First-principles data

Within HSE06, the neutral O self-interstitial in GeAl₂O₄ (space group Ama2) (42 atoms per supercell, pure elements as reference) is found to have a ΔEf of -1.09 eV. a Mn₂GaGe(110) slab (space group I4mm) (slab thickness = 5.7 Å) was studied in PBEsol (remark: doubtful), where its work function Φ equals 4.71 eV. Within WC, an Y₂Rh₂In(010) slab (space group Immm) (slab thickness = 11.6 Å) is found to have a near-Fermi-level density of states (DOS, window half-width ≈ 0.2 eV) of 0.684 states/eV per atom. Within mBEEF, a CrIr₃(111) slab (space group Pm3̄m) (slab thickness = 4.4 Å) (remark: doubtful) is found to have a spin polarization P close to the Fermi level of 28.16 %. Within r²SCAN+D3(BJ), a neutral I vacancy in Ag₂HgI₄ (space group I4̄) (35 atoms per supercell, pure elements as reference) (remark: doubtful: it includes the strain energy of another functional's geometry) is found to have a ΔEf of 2.48 eV. Within SCAN, SrPbHf2O6 (space group Cm) is found to have a directionally averaged hole effective mass (harmonic mean) of 1.644 mₑ. Within HSE06+D3(BJ), a 2D sheet of Li₂HOCl (space group P4mm) (layer number N = 1) (remark: doubtful) is found to have an E_vac − E_CBM of 4.74 eV. a Li₂O(001) slab (space group P4₂/mnm) (slab thickness = 4.6 Å) was studied in r2SCAN, where its E_vac − E_VBM equals 4.83 eV. Within HISS, a substitutional C impurity at the B site in VW₂B₂ (space group P4/mbm) (sublattice concentration 1/12) is found to have a near-Fermi-level density of states (DOS, window half-width ≈ 0.4 eV) of 0.296 states/eV per atom. A substitutional Rh impurity at the Mo site in tetragonal SrMoO₄ (with 25% rhodium) was studied in LDA, where its total magnetization of the cell equals 1 Bohr magnetons and its max. atomic spin moment ms equals 0.405 Bohr magnetons. Within rVV10, SnHgSe₂ (space group R3m) is found to have a calculated largest spacing between adjacent energy levels near the Fermi level of 0.435 eV and a calculated highest occupied to lowest unoccupied eigenvalue gap of 0.435 eV. The (10-10) surface of Mg4Pt2PdAu (space group R-3m) (6.5 Å film) was studied in PBEsol, where its γ_surf equals 1.41 J m-2.